Simulation summary

Fe2Se3O9 (P63/m), neutral O interstitial, 28-atom cell
functional: DFT (PBEsol)
remark: not the ground state
net spin magnetic moment per cell: 20 Bohr magnetons
maximum local spin moment: 3.949 Bohr magnetons

C, As substituting for C in a sheet, 1 in 32
functional: DFT (LDA)
remark: doubtful: the moment doesn't fit the electron count, so bands are partly filled on this k-mesh
net spin magnetic moment per cell: 0.523 Bohr magnetons
maximum local spin moment: 0.036 Bohr magnetons

Sc2H3P3O9 (P63/m), neutral Sc vacancy, 34-atom cell
functional: DFT (PBE)
net spin magnetic moment per cell: 3 Bohr magnetons
maximum local spin moment: 0.370 Bohr magnetons

LaNb2O8Y (#5), neutral Li in an interstitial position, 24 atoms per supercell
functional: LAK
net spin magnetic moment per cell: 1 Bohr magnetons
maximum local spin moment: 0.435 Bohr magnetons

ZrSSe (P3m1), neutral Se vacancy, 27-atom cell
functional: rev-vdW-DF2
remark: doubtful
net spin magnetic moment per cell: 0.275 Bohr magnetons
maximum local spin moment: 0.029 Bohr magnetons

InAlN2 (P3m1), neutral Al vacancy, 36-atom cell
functional: DFT (PBEsol)
remark: doubtful: the moment doesn't fit the electron count, so bands are partly filled on this k-mesh
net spin magnetic moment per cell: 2.823 Bohr magnetons
maximum local spin moment: 0.411 Bohr magnetons

strontium sulfite (SrSO3) (#11), S-site B, 1/6 substitution
functional: DFT (PBEsol)
net spin magnetic moment per cell: 0.996 Bohr magnetons
maximum local spin moment: 0.152 Bohr magnetons

AlBN2 (#156), B-site Si (site 1 of 4), 25% Si doping
functional: DFT (PBEsol)
remark: doubtful
net spin magnetic moment per cell: 0.388 Bohr magnetons
maximum local spin moment: 0.046 Bohr magnetons

β-manganese pyrovanadate (#12), Mn-site In, 1/6 substitution
functional: DFT (LDA)
remark: not the ground state
net spin magnetic moment per cell: 26 Bohr magnetons
maximum local spin moment: 4.500 Bohr magnetons

TiSiC2 (R3m), B substituting for C (next to 1 Si and 3 Ti), 1 in 14
functional: DFT (PBE)
remark: doubtful
net spin magnetic moment per cell: 1 Bohr magnetons

calcite-type iron carbonate, O-site N, 4.17% N doping
functional: hybrid DFT (HSE06)
net spin magnetic moment per cell: 33 Bohr magnetons
maximum local spin moment: 3.658 Bohr magnetons

CdF6Pt (#148), Cd-site In, 1/4 substitution
functional: DFT (PBEsol)
remark: doubtful
net spin magnetic moment per cell: 0.411 Bohr magnetons
maximum local spin moment: 0.062 Bohr magnetons

H6AlO4Cl (C2/c), neutral Cu interstitial, 48-atom cell
functional: DFT (r2SCAN)
net spin magnetic moment per cell: 1 Bohr magnetons
maximum local spin moment: 0.193 Bohr magnetons

stishovite (silica), neutral vacant Si site, 24 atoms per supercell
functional: DFT (LDA)
remark: doubtful: the moment doesn't fit the electron count, so bands are partly filled on this k-mesh
net spin magnetic moment per cell: 2.971 Bohr magnetons
maximum local spin moment: 0.475 Bohr magnetons

BrGe2P, Br-site Te in a sheet, 1/8 substitution
functional: DFT (PBEsol)
remark: doubtful: the moment doesn't fit the electron count, so bands are partly filled on this k-mesh
net spin magnetic moment per cell: 0.761 Bohr magnetons
maximum local spin moment: 0.076 Bohr magnetons

MgZn5S3Se3 (P3m1), In substituting for Zn (site 1 of 5), 1 in 15
functional: DFT (PBEsol)
remark: doubtful: the moment doesn't fit the electron count, so bands are partly filled on this k-mesh
net spin magnetic moment per cell: 0.875 Bohr magnetons
maximum local spin moment: 0.196 Bohr magnetons